First-principles data

Formula, Space group, System, Method, Remark, Result
Ni2SrGe(11-20) surface, R-3m, 6.1 Å film, r²SCAN, -, mean NN distance 2.481 Å; slab thickness d between the centres of the outermost atoms 4.529 Å; shortest interatomic distance d_min 2.294 Å
GaCu2Ca2(1 0 0) surface, C2/c, 13.7 Å film, GGA-PBEsol, -, surface energy per unit area 0.8 J/m2
Cu2FeSnS4 (CFTS), I-42m, "(1 0 0) slab, 8.1 Å film", PBEsol+SOC, not the ground state, electron work function 5.3 eV
Sn2Al2AgLiSe8, Imm2, -, HSE, -, median of the energy distribution of optical transitions 5.351 eV
SrNaAs, F-43m, -, SOGGA, doubtful, direction-averaged hole mass mh (harmonic mean) 1.094 mₑ
pyrochlore Mo2Y2O7, -, "H(O) (next to 4 Y), 1 in 28", GGA-PBEsol, -, D(E) averaged from about 0.4 eV below to about 0.4 eV above EF 0.329 states/eV per atom; spin polarization ratio near the Fermi energy 70.04 %; total spin magnetic moment of the cell 16.91 Bohr magnetons; maximum local spin moment 1.312 Bohr magnetons
IrBa2O3(0 1 0) surface, Immm, 6.0 Å film, HSE, -, calculated band gap Eg 0.0 eV
GaNiV4, Cmmm, -, SevenNet-0 (machine-learned potential), -, modulus of rigidity (Hill average) 37.56 GPa; VRH Young's modulus 105.7 GPa; Poisson's ratio from the Hill-averaged bulk and shear moduli 0.407; polycrystalline longitudinal elastic wave velocity vl 5.909 km/s; polycrystalline transverse sound velocity 2.338 km/s; θD^el 332.3 K
PdNb2Zr2(1 0 1) surface, I4/mmm, 6.5 Å film, GGA-PBEsol, -, electron work function 3.4 eV
Hf4ZrSTe9, -, "neutral Te vacancy (site 7 of 9) in a sheet, 30-atom cell", r²SCAN, doubtful, electron work function 4.6 eV
ScMnFe4, F-43m, "Os substituting for Fe, 1 in 16", PET-OMat-S (machine-learned potential), -, substitution energy E_sub 0.0 eV
AgNa4I5, R-3m, -, GGA-PBEsol, without LO-TO splitting, maximum zone-center phonon frequency (no LO-TO splitting) 178 cm^-1